Simulation summary

When Mg3Ir4Si (I4/mmm, #139) is calculated with r²SCAN, the theoretical Eg is 0.00 eV.

When SrErCuS3 (Cmcm) is calculated with r²SCAN, the shortest Cu–S bond length is 2.31 Å, the shortest Er–S bond length is 2.71 Å and the shortest Sr–S bond length is 2.98 Å.

When Co4NiPt4 (I4/mmm, #139) is calculated with r²SCAN, the relative change in magnetic moment per unit volumetric strain, (dM/M)/(dV/V) is 0.53 and the B is 232 GPa.

We ran r²SCAN on Na2TlYF8 (Pmmm) and found that its EFG tensor eigenvalue Vzz for Na is -0.25 ×10²¹ V/m², its EFG asymmetry parameter η at the Na site is 0.11, its size of the Na NMR quadrupolar coupling CQ is 0.618 MHz, its frequency of the uppermost Na NQR line is 0.310 MHz, its EFG tensor eigenvalue Vzz for Tl is 3.31 ×10²¹ V/m² and its EFG asymmetry parameter η at the Tl site is 0.02.

When C26H18Cl6N2O2 (P-1, #2) is calculated with r²SCAN+rVV10, the EFG tensor eigenvalue Vzz for O is 13.5 ×10²¹ V/m², the EFG asymmetry parameter η at the O site is 0.10, the size of the O NMR quadrupolar coupling CQ is 8.37 MHz, the frequency of the uppermost O NQR line is 2.51 MHz, the EFG tensor eigenvalue Vzz for N is -7.79 ×10²¹ V/m² and the EFG asymmetry parameter η at the N site is 0.03.

We ran r²SCAN+rVV10 on C3H14F2N2O13S2U2 (P2_1, #4) and found that its Bader partial charge averaged over N sites is -1.13 e, its Bader partial charge averaged over H sites is 0.33 e, its Bader partial charge averaged over U sites is 3.16 e, its Bader partial charge averaged over C sites is 0.20 e, its Bader partial charge averaged over O sites is -1.23 e and its Bader partial charge averaged over S sites is 4.10 e.

When LaScZnGa (F-43m, #216) is calculated with r²SCAN, the n(La 5d) per atom summed over filled states is 2.8, the barycentre of the filled part of the La 5d band referenced to the Fermi energy is -2.06 eV, the n(La 4f) per atom summed over filled states is 0.2, the barycentre of the filled part of the La 4f band referenced to the Fermi energy is -0.98 eV, the n(Sc 3d) per atom summed over filled states is 1.7 and the barycentre of the filled part of the Sc 3d band referenced to the Fermi energy is -1.33 eV.

We ran r²SCAN+U+rVV10 on RbNiRhBr6 (P312, #149) and found that its magnetisation μ0M is 0.083 T.